Simulation summary

PET-OMat-S (machine-learned potential) gives Co substituting for Fe (next to 8 Fe) in Fe6Si (R-3m) (1 in 24) a ΔE$_{sub}$ of 0.10 eV. SevenNet-0+D3(BJ) (machine-learned potential) predicts that the point defect Cd$_{\mathrm{Ga}}$ (site 3 of 3) in Ga$_{5}$InP$_{6}$ (Pmm2) (1-in-10 replacement) has a ΔE$_{sub}$ of 1.15 eV.